Formula, Case, Functional, Remark, Calculated mean energy of the majority-spin Bi s level in the gap (above the valence band edge) [eV], Calculated bottom of the majority-spin Bi s level in the gap (above the valence band edge) [eV], Calculated top of the majority-spin Bi s level in the gap (above the valence band edge) [eV], Filling of the majority-spin Bi s level in the gap [%], Share on Bi of the majority-spin Bi s level in the gap [%]
SnO2 (P42/mnm) with Bi on 4.17% of the Sn sites (1.1×10²¹ cm⁻³), "periodic array of neutral dopants, at the undoped r2SCAN lattice, no spin-orbit coupling", r2SCAN, not checked against measurements; its carriers are neither clearly free nor bound, 1.42, 1.21, 1.51, 93, 30